Simulation summary

crystal  space group  case  theory  remark  result
WC  P-6m2  WC-type structure, under a constant hydrostatic pressure of 8 GPa, in tension along [0001], other stresses relaxed, stress and strain counted from the hydrostatic state  DFT (PBEsol)  past the first instability in r2SCAN  Cauchy stress at 15% tensile strain 96.5 GPa; Cauchy stress at 17.5% tensile strain 104.6 GPa; Cauchy stress at 20% tensile strain 110.0 GPa; Cauchy stress at 22.5% tensile strain 113.2 GPa; Cauchy stress at 25% tensile strain 115.1 GPa; Cauchy stress at 27.5% tensile strain 116.4 GPa
gallium antimonide  F-43m, cubic  uniaxial deformation normal to the (110) planes, Poisson effect suppressed  DFT (PBEsol)  -  Cauchy stress at 18% tensile strain 9.93 GPa; Cauchy stress at 21% tensile strain 10.4 GPa; Cauchy stress at 24% tensile strain 10.7 GPa; Cauchy stress at 27% tensile strain 10.8 GPa; Cauchy stress at 30% tensile strain 10.6 GPa; Cauchy stress at 33% tensile strain 10.2 GPa